Q: What does r2SCAN meta-GGA give for FeBe3 (I4/mmm)?
A: The volume is 8 Å³/atom.